DFT results

## amorphous SiO2 with 4.1 OH per nm², tricarbonyl(trimethylenemethane)ruthenium adsorbed on a full inhibitor layer of (3-aminopropyl)triethoxysilane (bound by APTES + H* → SiC7H18NO2* + C2H6O; 1.4 per nm²), 1.45 nm² cell
optB88-vdW//r²SCAN+rVV10 results
remark: not checked against measurements; one patch of a glass that a learned potential made; the slab has a lower form
ΔE$_{ads}$ for the molecularly adsorbed state (negative = stable): -0.83 eV

## clean W(110), MoCl5 adsorbed on a full inhibitor layer of dichlorodimethylsilane (bound by SiMe2Cl2 → SiC2H6* + 2 Cl*; 2.0 per nm²), in-plane cell area 1.48 nm²
r²SCAN+rVV10 results
remark: not checked against measurements; the inhibitors move aside, over an unknown barrier
ΔE$_{ads}$ for the molecularly adsorbed state (negative = stable): -2.79 eV